Calculated properties

With DD-PBE0 on HSE06 geometries, we obtain for the carbon–vacancy pair (CSi–VSi) in diamond cubic elemental silicon (Fd-3m) (charge +1, spin 1/2, about C3v symmetry, nucleus: Si with 4 Si at 2.35 to 2.41 Å, 3.75 Å from the atom with the most spin, mean of 6 alike) (remark: sensitive to the k-mesh; the isotropic part lacks core polarization) a Si-29 contact hyperfine constant of -6.19 MHz and an axial spin-dipolar term b of the ²⁹Si A-tensor (A∥ = a_iso + 2b) of -1.48 MHz.
Calculations on the boron–vacancy complex (BC–VC) in 4H-carborundum (P6_3mc) (4H polytype, charge 0, spin 1/2, on the quasi-cubic site of C and the quasi-cubic site of C, about C1 symmetry, nucleus: Si with 2 C at 1.87 Å and 1 B at 1.92 Å, 3.23 Å from the atom with the most spin) with PBEsol on HSE06 geometries (remark: the isotropic part lacks core polarization) yield a Si-29 contact hyperfine constant of -88.5 MHz and an axial spin-dipolar term b of the ²⁹Si A-tensor (A∥ = a_iso + 2b) of -9.16 MHz.
Calculations on boron incorporated on the silicon sublattice (BSi) in α-quartz silicon dioxide (charge +1, spin 1, about C2 symmetry, nucleus: Si with 4 O at 1.59 to 1.69 Å, 1.69 Å from the atom with the most spin, mean of 2 alike) with PBEsol on HSE06 geometries (remark: a lower, rearranged state exists; HSE06, which gave the structure, may spread the hole too far; the isotropic part lacks core polarization) yield a Si-29 contact hyperfine constant of 8.78 MHz and an axial spin-dipolar term b of the ²⁹Si A-tensor (A∥ = a_iso + 2b) of -0.32 MHz.
Calculations on the carbon–carbon complex (CN–CN) in sinoite (disilicon dinitride oxide) (charge +1, spin 1/2, about C1 symmetry, nucleus: Si with 1 O at 1.62 Å, 2 N at 1.71 to 1.72 Å and 1 C at 1.83 Å, 1.83 Å from the atom with the most spin) with DD-PBE0 on HSE06 geometries (remark: this charge is never the stable one; the isotropic part lacks core polarization) yield a Si-29 contact hyperfine constant of 28.4 MHz and an axial spin-dipolar term b of the ²⁹Si A-tensor (A∥ = a_iso + 2b) of -1.20 MHz.
Calculations on a germanium–silicon divacancy (VGe–VSi) in zinc-blende Si0.5Ge0.5 (an ordered alloy, charge +1, spin 1/2, about Cs symmetry, nucleus: Si with 4 Ge at 2.39 to 2.42 Å, 3.94 Å from the atom with the most spin, mean of 2 alike) with DD-PBE0 on HSE06 geometries (remark: the isotropic part lacks core polarization) yield a Si-29 contact hyperfine constant of -18.4 MHz and an axial spin-dipolar term b of the ²⁹Si A-tensor (A∥ = a_iso + 2b) of -2.86 MHz.
Calculations on carbon incorporated on the silicon sublattice (CSi) in beta-trisilicon tetranitride (P6_3/m) (charge -1, spin 1/2, about C1 symmetry, nucleus: Si with 4 N at 1.72 to 1.77 Å, 3.0 Å from the atom with the most spin) with DD-PBE0 on HSE06 geometries (remark: this charge is never the stable one; the isotropic part lacks core polarization) yield a Si-29 contact hyperfine constant of -75.4 MHz and an axial spin-dipolar term b of the ²⁹Si A-tensor (A∥ = a_iso + 2b) of -4.14 MHz.